Relaxed structures from a DFT study of the gas-phase silylation SiH2I2 + Si2Cl6 → SiHI2SiCl3 + SiHCl3

They can include metastable forms and fragments. Learned potentials proposed many of the starting structures.

A free molecule (3 Cl, 1 H, 2 I and 2 Si atoms, singlet), relaxed in ωB97X-D3(BJ):
8
pbc="F F F"
Cl 1.851 -1.63 -0.622
Si 0.233 -0.473 -1.017
Cl -1.273 -1.646 -1.714
Cl 0.719 0.894 -2.44
Si -0.424 0.595 0.92
H -1.604 1.463 0.721
I -0.947 -1.129 2.513
I 1.446 1.926 1.639
